Computed values

When InGaZnO₄ (R3m) with [Sb_Ga] = 7.7×10²⁰ cm⁻³ (6.25% of all Ga sites) (non-SOC calculation, crystal with distinct Ga and Zn layers, ordered array of charge-neutral dopants, undoped lattice constants from r2SCAN) is calculated with TASK on r²SCAN geometries (remark: not checked against measurements), the calculated in-gap impurity band centroid above the valence band edge is 1.91 eV, the calculated energy of the in-gap impurity band bottom with respect to the valence band edge is 1.71 eV, the calculated upper edge of the dopant-induced band in the gap with respect to the valence-band maximum is 1.96 eV, the filling factor of the impurity band within the energy gap is 100 %, the dopant (Sb) contribution to the in-gap defect band is 32 % and the projection of the in-gap impurity band onto the atoms adjacent to Sb is 49 %. When (Y, Nb) co-doped monoclinic ZrO₂ (P21/c) with 6.25% Y and 6.25% Nb on the cation sites (stress-free, Zr₂₈Y₂Nb₂O₆₄ SQS supercell, one configuration) is calculated with r²SCAN+rVV10, the effective number of nearest neighbors of O is 3.4 and the average bond distance of O to its bonded neighbors is 2.140 angstrom.